TS2 of H₂O₂-mediated oxidation of the Si-Si bond in the Si(OH)₃-SiH₂OH cluster (silicon model) in aqueous solution, 3 further explicit waters, etchant at 1 mol/L, multistep oxidation; at this point: H transfer / B3LYP-D4/C-PCM / Si-Si distance (bond to the leaving group): 2.373 Å / magnitude of the imaginary frequency: 572 cm-1
Al(CH₃CH(CH₂)CH₃)2(CH₂CHCH₂) adsorbed on Al-terminated Ni₂Al₃(101̄1) / detailed balance with unit sticking on optB88-vdW//rev-vdW-DF2 (remark: the same calculation in rev-vdW-DF2 missed its lab check on binding energies; some starts fell apart, so it may be short-lived) / log10 of the desorption rate constant in s⁻¹ (200 °C): -7.4 / log10 of the desorption rate constant in s⁻¹ (300 °C): -2.7 / log10 of the desorption rate constant in s⁻¹ (400 °C): 0.6